{"formula": "SrBa2", "sg": "Immm", "xc": "r2SCAN", "saturation magnetic polarisation Js [T]": 0.005, "spin polarization of the density of states at the Fermi level [%]": 52}
{"formula": "Cs2TeI4Br2", "sg": "I4/mmm", "xc": "r2SCAN+rVV10", "Vzz at the I nucleus [×10²¹ V/m²]": 59.2, "quadrupole asymmetry parameter for iodine": 0.00, "I quadrupolar coupling constant CQ (absolute value) [MHz]": 986, "I NQR frequency ν_NQR (highest line) [MHz]": 296, "Vzz at the Br nucleus [×10²¹ V/m²]": 38.5, "quadrupole asymmetry parameter for bromine": 0.00}
{"formula": "SnMgBa2", "sg": "Fm-3m", "xc": "r2SCAN", "electronic density of states at the Fermi level N(EF) [per eV per atom]": 0.18}
{"formula": "Np2HgCl7", "sg": "Cmmm", "xc": "r2SCAN+rVV10", "size of the spin moment per neptunium atom with spin-orbit interaction included [μB]": 3.14}
{"formula": "IrMnHf2", "sg": "Fm-3m", "xc": "r2SCAN", "electronic density of states at the Fermi level N(EF) [per eV per atom]": 0.14}
{"formula": "Al2BaSb2O7", "sg": "R32", "xc": "r2SCAN + spin-orbit coupling", "r2SCAN band gap with spin-orbit coupling [eV]": 3.77}
{"formula": "UIn2TlI6", "sg": "R3", "xc": "r2SCAN+U", "Tl 6s orbital occupancy per atom": 2.0, "barycentre of the filled part of the Tl 6s band referenced to the valence band edge Ev [eV]": -5.09, "Tl 6p orbital occupancy per atom": 0.9, "In 5s orbital occupancy per atom": 2.0, "barycentre of the filled part of the In 5s band referenced to the valence band edge Ev [eV]": -3.24, "In 5p orbital occupancy per atom": 0.9}
{"formula": "KAlPH", "sg": "P63mc", "xc": "r2SCAN", "electron effective mass in the ab plane [mₑ]": 0.34, "effective mass of electrons along the crystallographic c axis [mₑ]": 1.1}